Q: What does r2SCAN+rVV10 give for an interstitial Ru atom in cubic zinc telluride (remark: this charge state isn't settled)?
A: The dNN(Ru–Zn) at q = +1 is 2.69 Å.